Within RPBE, nitrogen impurity at the Σ5 (210)[001] symmetric tilt boundary in fcc rhodium (number of solute atoms per unit GB area = 1.24 nm⁻²) (remark: the same calculation in r2SCAN missed its lab check) is found to have a segregation energy at the most stable site, relative to the most stable site in bulk Rh (negative = bound) of -1.05 eV.